Computed values

AsBr3Mg6P2 (R32, No. 155) by GGA-PBEsol (remark: doubtful) => average high-frequency dielectric constant 6.285, static refractive index n(0) averaged over directions 2.507
MoSSe3W (Cm, No. 8), isolated sheet, 2 layers by r²SCAN+rVV10 => direction-averaged hole mass m_h (harmonic mean) 1.147 m0
InAlN2 (Cm), C substituting for N (next to 3 Al and 1 In), under +1% of biaxial strain in the (10-10) plane (on the ordered crystal's own axes), 1 in 16 by SevenNet-l3i5 (machine-learned potential) => substitutional energy 3.0 eV
NY (Fm-3m, No. 225) by DFT-LDA => length of lattice vector a 4.810 Å, theoretical density 6.144 g cm⁻³, mean NN distance 2.405 Å, minimum distance between any two atoms 2.405 Å [lab value: a = 4.877 Å (NaCl type, 296 K), density = 5.9 g/cm³ (cubic, theoretical density)]
ordered PdSi0.75Ge0.25 (Pm, No. 6) by AM05 => density of states within about 0.4 eV of the Fermi energy 0.264 states/eV per atom
In4Sb3As (P-43m), Sn substituting for In, 25% Sn by r2SCAN meta-GGA => length of lattice vector a 6.515 Å, ⟨d⟩ from the doped site to its 4 NNs 2.854 Å, relative variation of the volume per atom 3.027 %
CaNa5P3Sr (I-4m2, No. 119) by rSCAN => computed E_gap 1.1 eV
Cu4Ni(001) surface (C2/m, No. 12), 16.3 Å film by EAM (force field) => surface energy γ 2.3 J/m^2